formula, space group, method, absorption of a small sphere in water (400 to 700 nm) [μm²/μm³], absorption of a small sphere in water (700 to 1350 nm) [μm²/μm³]
Y2ZnIn3, P63/mmc, r2SCAN meta-GGA, 13, 5.3
Mg5RhAu4, P4/mmm, r2SCAN meta-GGA, 14, 2.4
TiTaN, P4/mmm, r2SCAN meta-GGA, 12, 5.6
Sc5IrAl4, P4/mmm, r2SCAN meta-GGA, 14, 3.5